Calculated properties

According to optB86b-vdW, the (1 1 0) surface of Y2AgSe (space group Cmcm) (11.7 Å thick film) has a WF of 3.10 eV.
According to DFT-PBEsol, the (0 1 0) surface of Mg6InGa5 (space group C2/m) (6.4 Å thick film) has a near-Fermi-level density of states (DOS, window half-width ≈ 0.2 eV) of 0.527 states/eV per atom.
According to DFT-PBEsol, Mg2Pd2Pt4B (space group I4/mmm) has a formation enthalpy of -0.65 eV/atom.
According to DFT-r2SCAN, a (001) film of SrMgZn (about 8 Å thick (on the ordered crystal's own axes)) has a WF of 2.31 eV.
At the DFT-PBEsol level, a neutral Y vacancy (8-fold site) in Y5Sb3 (space group P63/mcm) (32-atom cell, Sb-rich) shows a formation energy of -0.38 eV.
At the DFT-r2SCAN level, a film with its surfaces parallel to the (110) planes of Sc2CoGa (roughly 9 angstroms thick) (remark: not the ground state) shows a near-Fermi-level density of states (DOS, window half-width ≈ 0.2 eV) of 0.603 states/eV per atom, a spin polarisation of the electronic states near the Fermi level of -42.57 % and a maximum site-projected spin moment of 1.396 Bohr magnetons.
At the r²SCAN+rVV10 level, a neutral Ni vacancy (next to 4 Cr and 8 Ni) in CrNi6Sb (space group P4/mmm) (32-atom cell, from the pure elements) (remark: doubtful: it includes the strain energy of another functional's geometry) shows a formation energy of 2.09 eV.
At the DFT-r2SCAN level, the (010) surface of Ru3CoNi2 (space group Cm) (7.8 Å film) (remark: doubtful: it includes the strain energy of another functional's geometry) shows an E_surf of 2.59 J m-2.
According to DFT-r2SCAN, Cs4TeSe5 (space group Cm) has a theoretical energy band gap of 1.07 eV.
At the DFT-PBEsol level, ordered Ta1.5Nb0.5MnRu3 (space group I4mm) shows a mean atomic volume of 14.8 Å³/atom.
According to PET-OMAD-S (machine-learned potential), a neutral Pt-on-Si antisite (9-fold site) in Pt2NiSi4 (space group R-3m) (28-atom cell, from the pure elements) has a formation energy of 0.72 eV.
At the DFT-r2SCAN level, the (1 1 0) surface of CsAuSe3 (space group C2/c) (11.0 Å thick film) shows an E_vac − E_CBM of 3.60 eV.
At the DFT-PBEsol level, PbCd3Se4 (space group I-42m) shows a mean atomic volume of 30.7 Å³/atom.
According to DFT-r2SCAN, substitutional chlorine on the oxygen site (Cl_O) (4-fold site) in CaCu2O3 (space group Pmmn) (on 1 of 24 sublattice sites) (remark: doubtful: two programs disagree under PBEsol) has a lattice constant a of 4.208 Å and a lattice parameter b of 10.07 Å.
According to DFT-PBEsol, Ga7P3As4 (space group R3m) has a C13 of 35.56 GPa, a C33 of 156.3 GPa, a C44 of 41.71 GPa, a VRH Poisson's ratio of 0.242 and an empirical-model Hv of 7.120 GPa.
At the DFT-r2SCAN level, cotunnite HfO2 (space group Pnma) shows an onset of the high-absorption region (α ≥ 10/μm) of 5.700 eV, a reflectance R at λ = 589 nm of 15.80 %, a 589 nm refractive index of 2.319, an extinction coefficient at 589 nm of 0.000, a 193 nm refractive index of 3.260 and an extinction coefficient at 193 nm of 0.542. When HfO2 (phase not stated) is measured, the refractive index is 1.95 (infrared).
At the PBEsol+DMFT level, the (10-10) surface of Mg2FeGa3 (space group P63/mmc) (9.0 Å film) shows a maximum PM-phase persistent d-shell moment of 1.026 Bohr magnetons, a maximum short-time (τ = 0) d-shell moment of 1.964 Bohr magnetons and a quasiparticle mass renormalisation of 1.937.
According to DFT-PBEsol, the (1 1 0) surface of YZrZn2 (space group P4/mmm) (9.6 Å thick film) has a WF of 3.59 eV.
At the TM level, Ti5PtZn2 (space group C2/m) shows a near-Fermi-level density of states (DOS, window half-width ≈ 0.4 eV) of 1.185 states/eV per atom.
According to PET-MAD-S 1.6 (machine-learned potential), the (1 0 0) surface of Ti2Ag (space group I4/mmm) (7.3 Å thick film) has an E_surf of 2.13 J m-2.
According to DFT-r2SCAN, the (1 0 0) surface of TaMnPt2 (space group I4/mmm) (7.7 Å thick film) has a near-Fermi-level density of states (DOS, window half-width ≈ 0.2 eV) of 0.664 states/eV per atom, a spin polarisation of the electronic states near the Fermi level of 4.19 % and a maximum site-projected spin moment of 4.295 Bohr magnetons.
At the DFT-HSE06 level, double perovskite Cs2NaSbCl6 (space group Fm-3m) shows a theoretical largest energy gap near the Fermi level of 3.891 eV and a theoretical E_gap (HOMO-LUMO) of 3.891 eV.
At the BEEF-vdW level, the (1 0 0) surface of Ta4Ir (space group I4/m) (7.1 Å thick film) shows a WF of 3.99 eV.
According to MS-PBEl, a neutral hafnium antisite on the chromium site (Hf_Cr) (site 1 of 3) in CrHfCN (space group P3m1) (calculated in a cell of 48 atoms) has a near-Fermi-level density of states (DOS, window half-width ≈ 0.4 eV) of 0.196 states/eV per atom, a spin polarisation of the electronic states near the Fermi level of 25.22 %, a net spin magnetisation per cell of 29.47 Bohr magnetons and a maximum site-projected spin moment of 2.716 Bohr magnetons.